ordered Zr2Ga0.5Al0.5 [P4/mcc, No. 124], neutral zirconium antisite on the aluminum site (Zr(Al)), 24-atom supercell, elemental reference states; r2SCAN; defect formation enthalpy ΔHf 1.75 eV
Cd3SSeTe (0 1 0) surface [Cc, No. 9], thickness t = 7.5 Å; r2SCAN+D4; ionization potential (IP) 5.81 eV